Simulation summary

Formula & Symmetry & Case & Functional & Remark & Result \\
\hline
silicon & - & substitutional Sb complexed with an interstitial C atom, M$_{tot}$ = 1 μ_B at q = 0, M$_{tot}$ = 0 μ_B at q = -1 & r²SCAN & one charge would lose its carrier to a band; this method missed its lab check & transition level above valence band (0/-1) 0.79 eV; transition level below conduction band (0/-1) -0.02 eV \\
Sb_Hf defect in a free-standing 1T-HfS$_{2}$ monolayer & - & - & dielectric-dependent range-separated hybrid r2SCAN & such values missed their lab check & transition level above valence band (+1/0) 1.22 eV; transition level below conduction band (+1/0) 1.83 eV; transition level relative to the vacuum level (+1/0) -6.27 eV; transition level above valence band (0/-1) 1.45 eV; transition level below conduction band (0/-1) 1.60 eV; transition level relative to the vacuum level (0/-1) -6.04 eV \\
alpha-aluminium oxide & - & Si substitutional on Al complexed with an interstitial H atom, M$_{tot}$ = 0 μ_B at q = +2, M$_{tot}$ = 1 μ_B at q = +1 & HISS & it has rearranged away from the named sites; one charge is never the lowest (negative U); the pair isn't bound at some charges; this method missed its lab check & transition level above valence band (+2/+1) 6.54 eV; transition level below conduction band (+2/+1) 2.91 eV \\
luzonite AlGa$_{3}$As$_{4}$ & P$\bar{4}$3m, cubic & Re substitutional on Ga, ordered phase of the alloy & HSE06 & spin-orbit coupling matters here, and is left out; less sure for a partly filled d or f shell; a charge may not be stable & transition level above valence band (0/-1) 1.65 eV; transition level below conduction band (0/-1) 0.02 eV \\
monoclinic HfO2 & P21/c & Lu on Hf's site next to Lu on Hf's site, net spin 1 μB at charge +1 and 0 μB at charge 0 & HSE06 & the host itself traps this carrier about as well & transition level above valence band (+1/0) 0.47 eV; transition level below conduction band (+1/0) 5.25 eV \\
rhombohedral LN & R3c, rhombohedral & Bi substitutional on Li & HSE06 & spin-orbit coupling matters here, and is left out; the host's gap is unsure & transition level above valence band (+4/+2) 1.94 eV; transition level below conduction band (+4/+2) 3.19 eV \\
β-gallia & - & Ca substitutional on Ga complexed with a vacancy on the O sublattice, lowest formation energy configuration for each q & DD-r2SCAN & its two charges lie on unlike sites or axes; not checked against measurements & transition level above valence band (+1/-1) 3.73 eV; pressure coefficient of the transition level's height above the valence band (+1/-1) -8 meV/GPa; pressure coefficient of the transition level's depth below the conduction band (+1/-1) 52 meV/GPa \\
α-quartz GeO2 & P3121 & Be on Ge's site & DD-RSH-CAM & not converged with the cell's size; the carriers may be the host's own; a charge may not be stable; the host's gap may be too wide & transition level above valence band (+4/+3) 1.44 eV; transition level below conduction band (+4/+3) 6.94 eV \\
α-stannous oxide & - & Sb substitutional on Sn & DD-RSH-CAM + a hydrogenic model with r2SCAN's band mass & an unsure finite-size correction; the host's gap may be too wide; this method missed its lab check & transition level above valence band (+1/0) 0.55 eV \\
rhombohedral aluminum trifluoride & - & interstitial Ag atom & HSE06 & a lower state may be missing; the guest may have taken a host atom's site; less sure for a partly filled d or f shell; the host's gap may be too narrow; this method missed its lab check & transition level above valence band (+1/-1) 8.91 eV; transition level below conduction band (+1/-1) 1.64 eV \\
substitutional defect Ta_S in an unsupported 2H-WS$_{2}$ sheet one monolayer thick & - & - & dielectric-dependent range-separated hybrid r2SCAN & a charge is only barely stable; such values missed their lab check & transition level above valence band (0/-1) 2.83 eV; transition level below conduction band (0/-1) 0.10 eV; transition level relative to the vacuum level (0/-1) -3.60 eV \\
additional titanium atom in the amorphous LaAlO$_{3}$ matrix & - & cell average, taking the minimum-energy configuration from each cell & PBEsol on r2SCAN geometries & not checked against measurements; a learned potential made the glass; charge or spin leaves the guest in some cells; inside a band & transition level above valence band (+1/0) 3.77 eV \\
HZO & Pc, monoclinic & N substitutional on O, O site, CN = 2 Hf + 1 Zr, ⟨d⟩ = 2.11 Å, M = 0 μB (q = +1) and 1 μB (q = 0) & r²SCAN & one charge is never the lowest (negative U); this method missed its lab check & transition level above valence band (+1/0) 0.90 eV; transition level below conduction band (+1/0) 3.57 eV \\
ceria (cerium(IV) oxide) & - & interstitial Au atom & r2SCAN with HSE06 band edges & a lower state may be missing; spin-orbit coupling matters here, and is left out; less sure for a partly filled d or f shell; r2SCAN misplaces the host's 4f levels; the host's gap may be too narrow & transition level above valence band (+3/+1) 1.64 eV; transition level below conduction band (+3/+1) 1.99 eV \\
monoclinic ZrO2 & P21/c & Cl on O's site next to Y on Zr's site, in its lowest form at each charge & HSE06 & not checked against measurements & transition level above valence band (0/-1) 4.97 eV; pressure coefficient of the transition level's height above the valence band (0/-1) 11 meV/GPa; pressure coefficient of the transition level's depth below the conduction band (0/-1) -14 meV/GPa \\
diamond-cubic Ge & Fd-3m & Bi on Ge's site next to interstitial O, net spin 1 μB at charge 0 and 0 μB at charge -1 & HISS & one charge is never the lowest (negative U); the pair isn't bound at some charges; this method missed its lab check & transition level above valence band (0/-1) 0.64 eV; transition level below conduction band (0/-1) 0.43 eV \\
Si2CN4 & Aea2 & Sn on Si's site & r2SCAN with HSE06 band edges & may be too deep; the host's gap may be too narrow & transition level above valence band (0/-2) 3.65 eV; transition level below conduction band (0/-2) 2.12 eV \\
ZnMgSe$_{2}$ & P$\bar{4}$m2, tetragonal & Pb substitutional on Mg, ordered phase of the alloy & r2SCAN+rVV10 with HSE06 band edges & spin-orbit coupling matters here, and is left out; the host's gap may be too narrow & transition level above valence band (+2/+1) 0.60 eV; transition level below conduction band (+2/+1) 2.34 eV; transition level above valence band (+1/0) 1.21 eV; transition level below conduction band (+1/0) 1.73 eV \\
MgAl2O4 spinel & Fd-3m & Ti on Mg's site & G0W0@r2SCAN + r2SCAN relaxation energies & less sure for a partly filled d or f shell; the host's gap may be too narrow; not converged with the cell's size; not checked against measurements & transition level above valence band (+2/+1) 4.33 eV \\
Pt_ad on free-standing monolayer PdSe$_{2}$ (pentagonal) & - & - & dielectric-dependent range-separated hybrid r2SCAN & such values missed their lab check & transition level above valence band (-1/-2) 2.97 eV; transition level below conduction band (-1/-2) -0.17 eV; transition level relative to the vacuum level (-1/-2) -3.33 eV \\
Al$_{7}$InN$_{8}$ & Cm, monoclinic & Pb substitutional on Al, ordered compound, not a random alloy, Wyckoff site 2a, 4 × N at d$_{avg}$ = 1.91 Å & G0W0@r2SCAN + r2SCAN relaxation energies & spin-orbit coupling matters here, and is left out; the host's gap may be too narrow; not converged with the cell's size; not checked against measurements & transition level above valence band (+1/0) 3.19 eV; transition level above valence band (0/-1) 3.43 eV \\
interstitial oxygen in amorphous indium gallium zinc oxide (In:Ga:Zn = 1:3:6) & - & at a site where it rests at charge 0 as a peroxide ion, with O bonded to Ga at 1.92 Å, Zn at 2.02 Å, and O bonded to Zn at 2.05 Å, Zn at 2.06 Å, In at 2.65 Å & r²SCAN & a learned potential made the glass; not checked against measurements, and a related check on crystals missed; a single hole may be bound too weakly; one site in one model & transition level above valence band (0/-1) 0.35 eV \\
zinc-blende InP & F-43m & Ru on In's site, in its lowest form at each charge & DD-r2SCAN & - & transition level above valence band (+1/0) 0.91 eV; pressure coefficient of the transition level's height above the valence band (+1/0) -8 meV/GPa; pressure coefficient of the transition level's depth below the conduction band (+1/0) 95 meV/GPa \\
alpha-quartz silicon dioxide & - & As substitutional on Si complexed with a C substitutional on O, total spin moment of 0 μB in the -1 charge state and 1 μB in the -2 charge state, with a metastable structure in the -1 charge state & HSE06 & it has rearranged away from the named sites; one charge is never the lowest (negative U); the pair isn't bound at some charges & transition level above valence band (-1/-2) 6.98 eV; transition level below conduction band (-1/-2) 0.85 eV \\
CdMg$_{3}$Te$_{4}$ & P$\bar{4}$3m, cubic & Pt substitutional on Mg, ordered phase of the alloy & HSE06 & spin-orbit coupling matters here, and is left out; less sure for a partly filled d or f shell; the host's gap may be too narrow & transition level above valence band (+1/0) 0.55 eV; transition level below conduction band (+1/0) 2.20 eV; transition level above valence band (0/-1) 1.54 eV; transition level below conduction band (0/-1) 1.21 eV \\
zinc-blende AlAs & F-43m & Al on As's site, net spin 1 μB at charge -1 and 0 μB at charge -2 & HSE06 & - & transition level above valence band (-1/-2) 1.59 eV; transition level below conduction band (-1/-2) 0.49 eV \\
AlGa$_{7}$As$_{8}$ & F$\bar{4}$3m, cubic & Sb substitutional on Al, ordered phase of the alloy & G0W0@r2SCAN + r2SCAN relaxation energies & spin-orbit coupling matters here, and is left out; not converged with the cell's size; not checked against measurements & transition level above valence band (+2/+1) 0.85 eV; transition level above valence band (+1/0) 1.27 eV \\
wurtzite AlN & P63mc & Pt on Al's site, net spin 2 μB at charge +1 and 3 μB at charge 0 & HISS & this method missed its lab check & transition level above valence band (+1/0) 1.91 eV; transition level below conduction band (+1/0) 4.71 eV \\
rhombohedral bismuth(III) telluride & - & Re substitutional on Bi & r2SCAN+rVV10 with HSE06 band edges & spin-orbit coupling matters here, and is left out; less sure for a partly filled d or f shell; this method missed its lab check & transition level above valence band (+1/0) 0.71 eV; transition level below conduction band (+1/0) 0.14 eV \\
F substituting for Se in an isolated 2H-WSe$_{2}$ monolayer biaxially stretched by 2% & - & - & HSE06 & such values missed their lab check & transition level above valence band (+1/0) 0.77 eV; transition level below conduction band (+1/0) 1.02 eV; transition level relative to the vacuum level (+1/0) -4.79 eV \\
single Ir interstitial in silicon-rich amorphous SiN:H with 13% H content & - & cell average, taking the minimum-energy configuration from each cell & r2SCAN+rVV10 on r2SCAN geometries & not checked against measurements; the glass is a bond-switching model; an electronic state is unsure & transition level above valence band (+1/0) 0.70 eV; transition level above valence band (0/-1) 1.05 eV \\
additional iridium atom in the amorphous LaAlO$_{3}$ matrix & - & cell average, taking the minimum-energy configuration from each cell & DD-PBE0 on r2SCAN geometries & not checked against measurements; a learned potential made the glass & transition level above valence band (+3/+2) 2.50 eV; transition level above valence band (+2/+1) 3.07 eV; transition level above valence band (+1/-1) 3.91 eV \\